Computed values

Q: What does HSE06 on r2SCAN geometries give for an O atom (bonded to 2 Ga and 1 Zn at 1.81 to 1.99 Å) (the higher in coupling of 2 such) in amorphous GaZnO_x (Ga/Zn = 2/1) (defect-free, quenched sample 6) (remark: such values missed their lab check; a learned potential made the glass; the sign means little, as η is near 1)?
A: The ¹⁷O NMR quadrupolar coupling parameter C_Q is 4.48 MHz.

Q: What does PBEsol at r2SCAN's lattice give for the Fe(Ga)-P(N) associate in wurtzite gallium nitride (charge 0, C3v symmetry, local vibrational mode: the 2nd highest of 2, mainly a stretch of Fe-P, in a phonon gap) (remark: its lab check passed, but had no case like this)?
A: The harmonic vibrational frequency is 428 cm-1.

Q: What does r2SCAN meta-GGA give for a Zn atom (bonded to 4 O; to 5 O without the defect; 3.69 Å from the defect) at an O vacancy (charge 0; the missing O was bonded to 1 In and 3 Zn; nearest metals Zn at 1.5 Å, Zn at 1.5 Å, In at 2.1 Å, Zn at 2.5 Å and Zn at 3.0 Å) in amorphous InZnO_x (In/Zn = 1/3) (remark: not checked against measurements; a learned potential made the glass; it may ionize in a larger cell; with the core hole its sign may differ)?
A: The initial-state zinc 1s core-electron binding energy minus its mean value in the film without defects is 0.41 eV and the initial-state Zn 1s core-level binding energy shift relative to the same atom in the defect-free structure is 0.05 eV.

Q: What does transition-state theory on rev-vdW-DF2//r2SCAN+rVV10 give for the ligand transfer F* + AlH(CH3)2 → H* + AlF(CH3)2, which hands H to a top Al atom (originally bonded to 6 F) on α-AlF3(01-12) at its sixfold site (1.92 nm² cell) (remark: r2SCAN+rVV10 missed its lab check on barriers; a higher saddle may lie on the way; a lower path may exist; the products lie above the transition state)?
A: The log₁₀ k at 150 °C (k in s⁻¹, from the initial state) is 1.3, the log₁₀ k at 250 °C (k in s⁻¹, from the initial state) is 3.6 and the log₁₀ k at 350 °C (k in s⁻¹, from the initial state) is 5.2.

Task: estimate the r2SCAN+rVV10 result for the short-circuited TiN(111)/wz-Al₀.₆₇Sc₀.₃₃N(0001)/TiN(111) heterostructure with each electrode terminated by its Ti plane (8 cation planes thick, ordered alloy with zigzag chains of the rarer cation, rock-salt TiN strained to fit the film, abrupt single-domain model, polarized from bottom to top, with one added N atom in the bottom electrode, one per 55 Å², neutral cell) (remark: not checked against measurements; the electrode is strained by up to 5.6%; an electrode reconstructed; the added atom left the layer that it was put in).
Answer: formation energy of the inserted nitrogen atom relative to N₂ at 0 K, uncorrected 5.12 eV, Bader electron transfer from the defect to the bottom electrode atoms -0.94, electrons transferred from defect to top-electrode atoms (Bader) 0.35, Bader charge of the added N -0.98 e and depth of the added N past the electrode's first metal plane -25.71 Å

Task: estimate the r2SCAN meta-GGA result for an O atom (bonded to 3 Ga; 2.44 Å from the defect) at an O vacancy holding two H (charge +2; as one H on metal and a hydroxyl; the missing O was bonded to 3 Ga; nearest metals Ga at 1.9 Å, Ga at 1.9 Å, Ga at 3.1 Å, Ga at 3.8 Å and Ga at 3.9 Å) in amorphous In-Ga oxide (In:Ga = 1:5) (remark: such values missed their lab check; a learned potential made the glass).
Answer: ¹⁷O NMR quadrupolar coupling parameter C_Q 5.56 MHz and ηQ 0.52

Q: What does r2SCAN+rVV10//rev-vdW-DF2 give for the dissociation of adsorbed HCOOH into CHOH* and O* on Ru(0001) carrying 0.6 p-cymene per nm² (1.59 nm² cell, cymene: p-cymene) (remark: the same calculation in rev-vdW-DF2 missed its lab check on clean surfaces' barriers)?
A: The Ea from the adsorbed reactant is 0.47 eV.

Q: What does r2SCAN meta-GGA give for Si in solid solution in molybdenum monocarbide (MoC) (P6̄m2, No. 187) (rich limits set by the pure elements or spontaneous vacancies, ignoring other compounds) (remark: not checked against measurements)?
A: The equilibrium interstitial diffusion activation energy Q in the Mo-rich limit, measured from its lowest-energy site is 4.18 eV and the equilibrium interstitial diffusion activation energy Q in the C-rich limit, measured from its lowest-energy site is 3.76 eV.

Q: What does HSE06 hybrid DFT give for S on O's site in monoclinic ZrO2 (P21/c) (charge +1, spin 1/2, on the O site with 3 Zr at a mean 2.09 Å, about C1 symmetry, nucleus: Zr with 6 O at 2.07 to 2.20 Å and 1 S at 2.47 Å, 2.47 Å from the atom with the most spin) (remark: this charge is never the stable one; the isotropic part lacks core polarization)?
A: The axial hyperfine parameter b of ⁹¹Zr (defined by A∥ = a + 2b) is 0.64 MHz.

Q: What does PBE0-D3(BJ)//ωB97X-D3(BJ) give for the reaction of In(CH₃)₂(OH) with H₂O to form In(CH₃)(OH)₂ and CH₄ in the gas phase?
A: The enthalpy change of the reaction at 298 K is -49.6 kJ mol⁻¹.

Q: What does r2SCAN meta-GGA give for an O atom (bonded to 2 Ga and 1 Zn; 3.14 Å from the defect) at interstitial H (charge -1; as a hydroxyl; nearest metals Ga at 2.4 Å, Ga at 2.5 Å, Zn at 2.8 Å, Ga at 2.9 Å and Ga at 3.0 Å) in amorphous GaZnO_x (Ga/Zn = 5/1) (remark: such values missed their lab check; a learned potential made the glass; metals trap two of the electrons; includes a lasting rearrangement of the glass)?
A: The ¹⁷O NMR quadrupolar coupling parameter C_Q is 5.44 MHz and the ηQ is 0.49.

Task: estimate the HSE06 ΔSCF on r2SCAN geometries result for an O atom (neighbours Ga at 1.85 Å (which has 4 O), Ga at 1.91 Å (3 O), Ga at 1.92 Å (4 O); 2.61 Å from the defect) at interstitial H (charge -1; as H on metal; nearest metals Ga at 1.5 Å, Ga at 2.2 Å, Ga at 2.7 Å, Ga at 2.8 Å and Ga at 2.9 Å) in amorphous form of Ga₂O₃ (remark: not checked against measurements; a learned potential made the glass; usually not the lowest form at this charge; without the cell's charged background, about 0.2 eV higher per unit of positive charge).
Answer: ΔBE(O 1s) relative to the O mean in the defect-free film 0.00 eV